Computed values

When cubic TiC is calculated with r²SCAN, the α$_{V}$/3 at 300 K (r2SCAN, full QHA) is 6.0 ×10⁻⁶ K⁻¹ and the absolute ratio of negative- to positive-Grüneisen mode contributions to thermal expansion at 300 K, calculated with r²SCAN is 0.00 %. Experiment gives TiC (Fm-3m) a linear thermal expansion coefficient of 7.4 10⁻⁶/K (B1 (NaCl), MC_x).

When rock-salt ScSb [Fm-3m] is calculated with r²SCAN, the α$_{V}$/3 at 300 K (r2SCAN, full QHA) is 11.4 ×10⁻⁶ K⁻¹ and the absolute ratio of negative- to positive-Grüneisen mode contributions to thermal expansion at 300 K, calculated with r²SCAN is 1 %.

We ran r²SCAN on Sc$_{3}$Ni$_{8}$Ag [#160] and found that its α$_{V}$/3 at 300 K (r2SCAN, full QHA) is 11.8 ×10⁻⁶ K⁻¹ and its absolute ratio of negative- to positive-Grüneisen mode contributions to thermal expansion at 300 K, calculated with r²SCAN is 0.00 %.

When TiVGaC [P-3m1] is calculated with r²SCAN, the α$_{V}$/3 at 300 K (r2SCAN, full QHA) is 8.2 ×10⁻⁶ K⁻¹, the absolute ratio of negative- to positive-Grüneisen mode contributions to thermal expansion at 300 K, calculated with r²SCAN is 0.00 %, the minimum eigenvalue of the thermal expansion tensor at T = 300 K calculated with r2SCAN is 5.7 ×10⁻⁶ K⁻¹ and the largest principal value of the r²SCAN thermal expansion tensor at 300 K is 9.0 ×10⁻⁶ K⁻¹.